Formula; Method; Remark; Activation energy for migration of the Ti–vacancy pair on Ir sites along [1-10] [eV]; Activation energy for migration of the Ti–vacancy pair on Ir sites along [11-4] [eV]; Migration energy of the Ti interstitial or interstitialcy along [1-10] [eV]; Migration energy of the Ti interstitial or interstitialcy along [11-4] [eV]
GB diffusion of Ti in fcc Ir, Σ9 (221)[1-10] symmetric tilt boundary; RPBE; the same calculation in r2SCAN missed its lab check; 1.57; 2.05; 0.89; 1.87